AgAl₃As₂Te₂ (P-4m2, no. 115), carriers: electrons by HSE06 with spin-orbit coupling where it matters, over all directions → electron effective mass 0.41 m_e
ZnSb₂F₈ (P2₁/c, no. 14), carriers: electrons by HSE06 with spin-orbit coupling where it matters, over all directions → electron effective mass 1.05 m_e
ErSiO (R-3m, no. 166) by HSE06 with spin-orbit coupling where it matters, over all directions (remark: without spin-orbit coupling) → electron effective mass 0.95 m_e
cubic rubidium hexafluorogermanate by r²SCAN → electron effective mass 0.62 m_e
PbSn3O8 (P3221) by r²SCAN, without spin-orbit coupling, over all directions → electron effective mass 0.35 m_e
stannite CuZn2GaSe4 (I-42m) by HSE06 with spin-orbit coupling where it matters, over all directions → electron effective mass 0.14 m_e
ordered Mg₀.₂₅Zn₀.₇₅O (Cm, no. 8) by HSE06 with spin-orbit coupling where it matters, over all directions → electron effective mass 0.29 m_e
Sr₂Sn₃O₈ (P6₃mc, no. 186) by r²SCAN, without spin-orbit coupling, over all directions → electron effective mass 0.37 m_e
YAG (Y3Al5O12) (Ia-3d) by r²SCAN, without spin-orbit coupling, over all directions → electron effective mass 1.13 m_e
ZnGaAlS4 (I-4) by r²SCAN → electron effective mass 0.29 m_e
CdGa4As4S (R3m) by HSE06 with spin-orbit coupling where it matters, over all directions → electron effective mass 0.08 m_e
In₂SnTe (I-42d, no. 122) by r²SCAN, without spin-orbit coupling, over all directions → electron effective mass 0.03 m_e
Y₂BeO₄ (Pnma, no. 62) by r²SCAN+rVV10, without spin-orbit coupling, over all directions → electron effective mass 0.54 m_e
YAlCO (R-3m, no. 166) by r²SCAN → electron effective mass 0.42 m_e
KTlGeS₃ (C2/m, no. 12) by r²SCAN+rVV10, without spin-orbit coupling, over all directions → electron effective mass 1.07 m_e
SbSiTe₃ (R-3, no. 148) by HSE06 with spin-orbit coupling where it matters, over all directions → electron effective mass 0.15 m_e